DFT results

RPBE//rev-vdW-DF2 run on adsorbed CH₂C(O)CC(CH)O on Ir(211) (remark: the same calculation in rev-vdW-DF2 missed its lab check) finished: formation energy relative to CH₄(g), H₂O(g) and H₂(g) = 7.49 eV
RPBE//rev-vdW-DF2 run on CH3C(CH)NCCHN adsorbed on Co/Si-terminated CoSi(100) (remark: the same calculation in rev-vdW-DF2 missed its lab check) finished: formation energy relative to CH₄(g), NH₃(g) and H₂(g) = 8.73 eV